Cd3Zn2Te5 in R3m (-1.5% uniaxial strain along [11-20]) was studied in PET-OMat-S (machine-learned potential), where its lowest q = 0 optical phonon frequency ν_opt (minus sign if imaginary) equals 22.42 cm^-1. Within HSE06+D3(BJ), TiReS2Te2 in P3m1 is found to have a lowest q = 0 optical phonon frequency ν_opt (minus sign if imaginary) of 31.66 cm^-1.